Simulation summary

According to r2SCAN, Sc4Bi2PSe (space group P2/m) has a CIELAB lightness L* of 71, a colour parameter a* of -2, a CIE 1976 b* coordinate of -3 and a C*<sub>ab</sub> of 4.
At the r2SCAN level, CaYPt<sub>2</sub> (space group Pmn2<sub>1</sub>, No. 31) shows a zz component of the Ca electric-field-gradient tensor in its principal axis system of -1.31 ×10²¹ V/m², a η<sub>Q</sub>(Ca) of 0.29, an abs(C<sub>Q</sub>) for Ca of 1.29 MHz, a highest Ca NQR frequency of 0.274 MHz, a zz component of the Y electric-field-gradient tensor in its principal axis system of 3.87 ×10²¹ V/m² and a η<sub>Q</sub>(Y) of 0.75.
According to r2SCAN, NaVP2S6 (space group No. 43) has a net spin moment of 0.20 μB per atom.
At the r2SCAN level, Tb<sub>3</sub>WB<sub>7</sub> (space group Cmcm, No. 63) shows a bulk modulus B of 177 GPa.
According to r2SCAN, Ti<sub>5</sub>IrPt<sub>4</sub> (space group P4/mmm, No. 123) has a heat of formation of -0.97 eV per atom.
At the r2SCAN+rVV10 level, Ac<sub>2</sub>CdN<sub>2</sub>Br<sub>2</sub> (space group C2/m, No. 12) shows a number of electrons in occupied 4d states per Cd atom of 9.9, an occupied Cd 4d band centre relative to the VBM of -7.50 eV, a number of electrons in occupied 6d states per Ac atom of 1.5, an occupied Ac 6d band centre relative to the VBM of -2.12 eV, a number of electrons in occupied 5f states per Ac atom of 0.5 and an occupied Ac 5f band centre relative to the VBM of -1.85 eV.
At the r2SCAN+U level, CuCr<sub>4</sub>O<sub>12</sub> (space group C2, No. 5) shows a Drude plasma frequency of 0.29 eV, an rms Fermi velocity ⟨v_F²⟩^(1/2) of 1.29 ×10⁵ m/s, a ρ<sub>0λ</sub> product of 903 ×10⁻¹⁶ Ω m², a lowest free-carrier plasma energy of 0.15 eV, a plasma frequency along the direction where it is highest of 0.37 eV and a best-axis ρλ of 634 ×10⁻¹⁶ Ω m².
According to r2SCAN, Sr<sub>3</sub>PdGa<sub>3</sub> (space group C2/m, No. 12) has a N(E<sub>F</sub>) of 0.77 per eV per atom.
According to r2SCAN+rVV10, ordered Rb<sub>0.5</sub>Na<sub>0.5</sub>TlI<sub>2</sub> (space group P2/m, No. 10) has an abs(C<sub>Q</sub>) for Na of 0.217 MHz and a highest Na NQR frequency of 0.113 MHz.
At the r2SCAN level, Zr<sub>9</sub>S<sub>2</sub> (space group I4<sub>1</sub>/amd, No. 141) (remark: metallic, and in good metals electrons carry most of the heat) shows a B/G of 2.06, a P-wave velocity V<sub>P</sub> of 5.38 km/s, a transverse elastic wave velocity v<sub>t</sub> of 2.92 km/s, an average sound velocity of 3.26 km/s, a Debye temperature T<sub>D</sub> of 351 K and a minimum lattice thermal conductivity κ<sub>min</sub> of 0.82 W/(m·K).
According to r2SCAN, C15H14N2O2 (space group P-1) has an E<sub>g</sub> (r2SCAN, no SOC) of 3.59 eV.
According to r2SCAN, ScNiAs (space group P6<sub>3</sub>mc, No. 186) has a Sc 3d projected DOS at the Fermi level (states/eV per Sc atom) of 0.13, a Ni 3d projected DOS at the Fermi level (states/eV per Ni atom) of 0.060, an As 4s projected DOS at the Fermi level (states/eV per As atom) of 0.003 and an As 4p projected DOS at the Fermi level (states/eV per As atom) of 0.047.
According to r2SCAN, Sr3RhAu (space group P21/c) has a Drude plasma frequency of 1.69 eV, an rms Fermi velocity ⟨v_F²⟩^(1/2) of 2.97 ×10⁵ m/s, a ρ<sub>0λ</sub> product of 54.2 ×10⁻¹⁶ Ω m², a lowest free-carrier plasma energy of 1.53 eV, a plasma frequency along the direction where it is highest of 1.79 eV and a best-axis ρλ of 48.6 ×10⁻¹⁶ Ω m².
At the r2SCAN level, V<sub>6</sub>GaAs (space group Pm-3, No. 200) shows a site-projected magnetic moment of V of 0.14 Bohr magnetons.
At the r2SCAN+rVV10 level, ordered K<sub>0.5</sub>Na<sub>2.5</sub>P (space group Immm, No. 71) shows a zz component of the K electric-field-gradient tensor in its principal axis system of 3.34 ×10²¹ V/m², a η<sub>Q</sub>(K) of 0.01, an abs(C<sub>Q</sub>) for K of 4.87 MHz, a highest K NQR frequency of 2.43 MHz, a zz component of the P electric-field-gradient tensor in its principal axis system of 2.54 ×10²¹ V/m² and a η<sub>Q</sub>(P) of 0.42.
According to r2SCAN, AgMn<sub>4</sub>O<sub>8</sub> (space group I4/m, No. 87) has an average on-site plus induced spin moment μ<sub>s</sub> per Mn of 3.24 Bohr magnetons.
According to HSE06, AgSnTeO<sub>6</sub> (space group C2/c, No. 15) has a computed direct band gap of 1.98 eV and a computed band gap with SOC of 1.88 eV.
At the r2SCAN + SOC level, MgIn2TiO6 (space group R3) shows a magnitude of the valence-band spin splitting of 5 meV and a spin-orbit-induced spin splitting in the conduction band of 0.00 meV.
According to r2SCAN shifted to the HSE06 gap, K<sub>2</sub>CaPuO<sub>6</sub> (space group Fm-3m, No. 225) has a long-wavelength refractive index of 2.04, a high-frequency dielectric constant of 4.16, a refractive index at 589 nm of 2.15, an energy at which direct absorption first reaches 1 per micrometre of 3.51 eV, a computed absorption edge offset above E<sub>g</sub> of 1.05 eV and an energy at which direct absorption first reaches 10 per micrometre of 3.55 eV.
At the r2SCAN level, RbPH2 (space group C2/c) shows a heat of formation of -0.36 eV per atom.
At the r2SCAN level, CuCrS2 (space group R3m) shows an average Bader charge of Cu of 0.56 e, an average Bader charge of Cr of 1.38 e and an average Bader charge of S of -0.97 e.
At the HSE06 level, K2PoTeO6 (space group Fm-3m) shows a computed band-gap energy of 2.01 eV.
At the r2SCAN level, CaMg2FeH8 (space group P-3m1) shows an E(VB) − E(VB−1) of 0.02 eV.
According to r2SCAN, ZnBeS<sub>2</sub> (space group Pmn2<sub>1</sub>, No. 31) has a B/G of 1.76, a P-wave velocity V<sub>P</sub> of 6.67 km/s, a transverse elastic wave velocity v<sub>t</sub> of 3.80 km/s, an average sound velocity of 4.22 km/s, a Debye temperature T<sub>D</sub> of 490 K and a minimum lattice thermal conductivity κ<sub>min</sub> of 1.2 W/(m·K).